Calculated properties

Within DFT-LDA, barium-doped HfO2, antipolar orthorhombic phase (Pbca), 3.12% of cation sites doped, 1.56% of oxygen sites vacant as compensation (polar-phase (001) in-plane lattice, ε∥ = +2%, this phase in its lowest-energy epitaxial orientation, single quasirandom Hf31BaO63 supercell) (remark: not checked against measurements) is found to have a ΔE relative to the polar Pca2_1 film of -33.9 meV per formula unit.

Within B2GP-PLYP-D3(BJ)//ωB97X-D3(BJ), the gas-phase dissociative ionization e⁻ + SnMe3(vinyl) → SnMe2(vinyl) + CH3⁺ + 2 e⁻ (remark: not checked against measurements) is found to have a thermochemical threshold Eth(0 K) of 12.67 eV.

Within r2SCAN+rVV10//rev-vdW-DF2, the reaction CH3CH(CH3)CH3* → CH3C(CH3)CH3* + H* on Mo/N-terminated β-Mo2N(001) (remark: not checked against measurements) is found to have a ΔE of reaction with adsorbates at infinite separation of -0.11 eV.

Within LAK on r2SCAN geometries, the 36 Zn atoms in amorphous In-Ga-Zn oxide (In:Ga:Zn = 2:1:3) (defect-free, quenched sample 1) (remark: such values missed their lab check; a learned potential made the glass) is found to have an absolute zinc-67 quadrupolar coupling C_Q averaged over all zinc atoms of 23.5 MHz, a mean zinc-67 quadrupolar coupling magnitude C_Q for the 30 atoms with 4 oxygen nearest neighbours of 21.9 MHz and a mean zinc-67 quadrupolar coupling magnitude C_Q for the 4 atoms with 5 oxygen nearest neighbours of 22.7 MHz.

An ordered monolayer of the phosphonic acid C11H25O3P (R-PO(OH)2 → RPO3H* + ½ H2, R = undecyl) on bare Co(0001) (3.81 molecules per nm², 1 per cell) was studied in optB88-vdW on rev-vdW-DF2 geometries (remark: this kind of calculation missed its lab check; such changes were mostly too negative; noisy by about 0.05 eV), where its change in work function after coating (Δφ) equals -1.46 eV.

The iron interstitial in cuprite dicopper oxide was studied in r2SCAN with HSE06 band edges (remark: a lower state may be missing; such peaks were too low in GaN), where its PL band maximum ħω_max for radiative capture of a CBM electron in charge state +2 equals 1.50 eV.

the gas-phase reaction RhCl3 + HCOOH → Rh(HCOO)Cl2 + HCl was studied in PW6B95-D3(BJ)//ωB97X-D3(BJ) (remark: the same calculation in ωB97M-V missed its lab check on transition metals' reaction enthalpies; a ground state's spin is unsure), where its ΔH of reaction at 298 K equals -16.0 kJ mol⁻¹.

Within RPBE//rev-vdW-DF2, adsorbed SiH4 + adsorbed F → adsorbed SiH3 + adsorbed HF on Si-terminated C54-TiSi2(111) (remark: a pose with a barely broken bond is lower; the barrier may be far too high, as the path may not begin at the reactant's lowest pose) is found to have an Ea relative to separately adsorbed reactants of 1.86 eV.